Calculated properties

formula & space group & system & theory & remark & engineering tensile strain at the peak stress [%] \\
\hline
ZrO$_{2}$ & P4$_{2}$/nmc, tetragonal & tetragonal structure, in tension along [100], other stresses relaxed & r2SCAN meta-GGA & not checked against measurements; the functionals may not fail in the same way; in r2SCAN an instability sets in before the peak & 35 \\
BaTiO$_{3}$ & P4mm, tetragonal & tetragonal perovskite structure, in tension along [111], other stresses relaxed & RPBE & not checked against measurements; in r2SCAN the structure is unstable, or nearly so, even before it's strained; the structure may change to another form before the highest stress; earlier instabilities weren't tested & 12.5 \\
Ni$_{3}$Al & Pm$\bar{3}$m, cubic & L12 structure, in tension along [111], other stresses relaxed & r2SCAN meta-GGA & not checked against measurements; in PBEsol an instability sets in before the peak & 22.5 \\
CoFe & Pm-3m & in tension along [111], other stresses relaxed & RPBE & not checked against measurements; in PBEsol an instability sets in before the peak & 27.5 \\
Pd & Fm$\bar{3}$m, cubic & in tension along [100], other stresses relaxed & r2SCAN meta-GGA & not checked against measurements; a lower, probably false magnetic state was set aside; in r2SCAN an instability sets in before the peak & 37.5 \\
CuI & F-43m & in tension along [100], other stresses relaxed & DFT (PBEsol) & not checked against measurements; in r2SCAN an instability sets in before the peak & 60 \\
HfS$_{2}$ & P$\bar{3}$m1, trigonal & 1T polytype, in tension along [2-1-10], other stresses relaxed & rev-vdW-DF2 & not checked against measurements; in r2SCAN+rVV10 an instability sets in before the peak & 23.8 \\
VC & Fm$\bar{3}$m, cubic & in tension along [100], other stresses relaxed & r2SCAN meta-GGA & not checked against measurements; in r2SCAN an instability sets in before the peak & 17.5 \\
Ti$_{5}$Si$_{3}$ & P6$_{3}$/mcm, hexagonal & Mn5Si3-type structure, in tension along [2-1-10], other stresses relaxed & DFT (PBEsol) & not checked against measurements & 20 \\
TaSi$_{2}$ & P6$_{2}$22, hexagonal & C40 structure, in tension along [0001], other stresses relaxed & DFT (PBEsol) & not checked against measurements; in r2SCAN an instability sets in before the peak & 20 \\
MgAl2O4 & Fd-3m & spinel structure, in tension along [111], other stresses relaxed & r2SCAN meta-GGA & not checked against measurements & 17.5 \\